First-principles data

Task: estimate the GGA-PBEsol result for Ga-site Cd (Cd_{Ga}) (4-fold site) in Ba6Ga5N (barium gallium nitride) (R-3c) (substituted fraction x = 1/10).
Answer: substitution energy 0.61 eV

Task: estimate the HSE result for Mn-site Au (Au_{Mn}) in Mg2MnO3 (magnesium manganese oxide) (Immm) (substituted fraction x = 1/6) (remark: doubtful: it includes the strain energy of another functional's geometry).
Answer: substitution energy 5.53 eV

Q: What does r2SCAN+SOC give for Pt substituting for W in WB (C2/c) (1 in 14)?
A: The substitution energy is 2.02 eV.

Task: estimate the r²SCAN result for C-site N (N_{C}) (next to 6 Zr) in HfZr3Al2C2 (hafnium zirconium aluminum carbide) (P3m1) (substituted fraction x = 1/8).
Answer: substitution energy -1.96 eV

Q: What does LDA give for Al-site Ga (Ga_{Al}) (next to 12 Al) in Cu-Al compound Cu2Al5 (R-3m) (substituted fraction x = 1/35) (remark: doubtful: it includes the strain energy of another functional's geometry)?
A: The substitution energy is 0.12 eV.

Task: estimate the N12 result for O-site F (F_{O}) (site 2 of 2) in ZnCr2SnO6 (zinc chromium tin oxide) (R3) (substituted fraction x = 1/24) (remark: doubtful: it includes the strain energy of another functional's geometry).
Answer: substitution energy 0.61 eV

Task: estimate the r2SCAN+SOC result for Nb substituting for Zr (site 3 of 3) in Zr5C3N2 (C2/m) (1 in 15) (remark: doubtful: it includes the strain energy of another functional's geometry).
Answer: substitution energy 1.30 eV

Task: estimate the LDA result for Ge-site Al (Al_{Ge}) in CuIrGeS4 (Imma) (substituted fraction x = 1/4) (remark: doubtful: it includes the strain energy of another functional's geometry).
Answer: substitution energy -1.32 eV

Q: What does MS0 give for Ti-site W (W_{Ti}) in alpha2-Ti3Al (substituted fraction x = 1/18) (remark: doubtful: it includes the strain energy of another functional's geometry)?
A: The substitution energy is 0.46 eV.

Task: estimate the r2SCAN+rVV10 result for Te-site N (N_{Te}) in Cu2AlTeSe2 (Cm) (substituted fraction x = 1/6) (remark: doubtful: it includes the strain energy of another functional's geometry).
Answer: substitution energy 0.99 eV

Task: estimate the optB88-vdW result for Sb substituting for S (site 1 of 2) in 4Hb-TaS2 (P63/mmc) (1 in 24) (remark: doubtful: it includes the strain energy of another functional's geometry).
Answer: substitution energy 2.34 eV

Q: What does BEEF-vdW give for N-site B (B_{N}) (next to 2 Hf and 4 Y) in Y4HfN5 (yttrium hafnium nitride) (I4/m) (substituted fraction x = 1/15)?
A: The substitution energy is 3.63 eV.

Q: What does GGA-PBEsol give for Th-site Y (Y_{Th}) in Th3As4 (thorium arsenide) (I-43d) (substituted fraction x = 1/12)?
A: The substitution energy is 0.34 eV.

Q: What does vdW-DF3-opt1 give for Pd substituting for Pt in Pt2In3 (P-3m1) (1 in 18) (remark: doubtful: it includes the strain energy of another functional's geometry)?
A: The substitution energy is -0.02 eV.

Task: estimate the r²SCAN result for Si-site Sb (Sb_{Si}) (site 4 of 4) in Hf2PdNiSi4 (hafnium palladium nickel silicide) (Pm) (substituted fraction x = 1/16).
Answer: substitution energy 0.46 eV

Q: What does r2SCAN+rVV10 give for C-site Co (Co_{C}) in SiC2N4 (Pn-3m) (substituted fraction x = 1/16)?
A: The substitution energy is 4.50 eV.

Task: estimate the r2SCAN+rVV10 result for Pd-site Ni (Ni_{Pd}) in Ba-Ca-Pd compound BaCa3Pd (I4mm) (substituted fraction x = 1/5).
Answer: substitution energy 1.47 eV

Task: estimate the MS0 result for Ir-site Cr (Cr_{Ir}) in CaIrO3 (calcium iridium oxide) (P6_322) (substituted fraction x = 1/6) (remark: doubtful: it includes the strain energy of another functional's geometry).
Answer: substitution energy -4.65 eV

Q: What does MS1 give for Ni-site Ag (Ag_{Ni}) in Ti-Ni compound Ti2Ni (Fd-3m) (substituted fraction x = 1/8) (remark: doubtful: it includes the strain energy of another functional's geometry)?
A: The substitution energy is 1.13 eV.

Q: What does mBEEF give for vanadium-site Hf (Hf_{V}) in V2AlC MAX phase (P6_3/mmc) (substituted fraction x = 1/16) (remark: doubtful: it includes the strain energy of another functional's geometry)?
A: The substitution energy is 0.28 eV.

Task: estimate the r2SCAN+rVV10 result for In-site Se (Se_{In}) in In2Si2O7 (C2/m) (substituted fraction x = 1/6) (remark: doubtful: it includes the strain energy of another functional's geometry).
Answer: substitution energy 5.80 eV

Task: estimate the GGA-PBEsol result for Bi-site Ag (Ag_{Bi}) in Bi2Ge3O9 (P6_3/m) (substituted fraction x = 1/4).
Answer: substitution energy 5.57 eV

Q: What does PET-OMat-S (machine-learned potential) give for Si-site Ag (Ag_{Si}) in FeB-type TiSi (substituted fraction x = 1/16)?
A: The substitution energy is 2.31 eV.

Q: What does SevenNet-l3i5 (machine-learned potential) give for Cu-site Zn (Zn_{Cu}) in Ca-Au-Cu compound Ca2AuCu (P4/mmm) (substituted fraction x = 1/8)?
A: The substitution energy is -0.38 eV.